[r²SCAN ΔSCF on r²SCAN+rVV10 geometries] hydroxylated (001) face of monoclinic-phase HfO₂ bearing 7.6 bridging OH groups per square nanometer, Cl atom (in Cl4Ta; bonded to Ta, and to Hf of the surface) of the adsorbed product of the step O-H* + TaCl5 → O-TaCl4* + HCl, coverage 0.95 per nm² (remark: its lab check passed, but had no case like this; the product may have lower forms): core-level Cl 2p3/2 binding energy (from the vacuum level of the adsorbate-free surface, calibrated to one measured line) = 203.89 eV
[RPBE ΔSCF on r²SCAN+rVV10 geometries] pristine aluminum (111) substrate, Cl atom (bonded to Al of the surface) of reacted SiH2Cl2 (split into ClH2Si (on Al) and Cl (on Al)), coverage 0.91 per nm² (remark: its lab check passed, but had no case like this; other products may be lower): core-level Cl 2p3/2 binding energy (from the Fermi level, calibrated to one measured line) = 198.29 eV
[HSE06 ΔSCF on r²SCAN+rVV10 geometries] Si(111) surface with each outermost Si atom capped by one H atom, Cl atom (bonded to Si of the surface; one of 2 alike) of reacted Cl2 (split into 2 × Cl (on Si)), coverage 0.87 per nm² (remark: other products may be lower): core-level Cl 2p3/2 binding energy (from the vacuum level of the adsorbate-free surface, calibrated to one measured line) = 203.56 eV
[r²SCAN ΔSCF on r²SCAN+rVV10 geometries] hydroxylated α-cristobalite SiO₂(101) (single silanols, 4.9 OH/nm²), Cl atom (in CH3Cl2HfO; bonded to Hf; Cl-Hf 2.34 Å) of the adsorbed product of the step O-HfCl3* + MeOH → O-HfCl2(OMe)* + HCl (earlier: HfCl4 binds at O-H and loses Cl as HCl), coverage 0.61 per nm² (remark: its lab check passed, but had no case like this; the product may have lower forms): core-level Cl 2p3/2 binding energy (from the vacuum level of the adsorbate-free surface, calibrated to one measured line) = 204.42 eV